crystal, space group, case, theory, result
In₃AlGa₂N₆, "P31m, No. 157", -, PBE, theoretical VBM–CBM gap 0.68 eV
PdPt3Se3Te, Pm, -, r²SCAN, mean atomic volume 22.9 Å^3/atom
Sn2GeSiO8, Cmmm, -, PBEsol, theoretical VBM–CBM gap 1.04 eV
ordered W₀.₅Mo₀.₅Te₂, "P6̄m2, No. 187", -, PBE, electron effective mass m* 0.49 m₀
ScAsO₄, "I4̄, No. 82", -, r²SCAN, theoretical minimum direct energy gap 5.442 eV
zinc-blende AlAs, -, -3% biaxial strain parallel to (001), PET-OMat-S (machine-learned potential), lowest ω_opt(Γ) (< 0 if imaginary) 357.4 cm⁻¹
inverse perovskite Sc₃InN, -, +0.5% biaxial strain parallel to (001), MS2, N(E) within ~0.2 eV of EF 0.496 states/eV per atom
B19 TiPd, "Pmma, No. 51", "+4.5% strain along [010], no Poisson relaxation", PBE, N(E) within ~0.2 eV of EF 1.433 states/eV per atom; average Fermi velocity 2.503 10⁵ m/s; elastic strain energy 21.93 meV atom⁻¹; applied uniaxial stress (σ > 0 for tension) 9.025 GPa
MoSeTe, "P6₃mc, No. 186", -, PW91, electron effective mass m* 0.50 m₀
B20 CoSi, -, +0.5% biaxial strain parallel to (001), LDA, elastic strain energy 0.669 meV atom⁻¹; average in-plane stress (tensile positive) 2.191 GPa
HfZrTiN₃, "Imm2, No. 44", "ε_[100] = +1.6%, uniaxial", PET-OMAD-S (machine-learned potential), elastic strain energy 2.630 meV atom⁻¹; applied uniaxial stress (σ > 0 for tension) 4.848 GPa
ordered InP₀.₆As₀.₄, "R3m, No. 160", -, PW91, mean atomic volume 28.1 Å^3/atom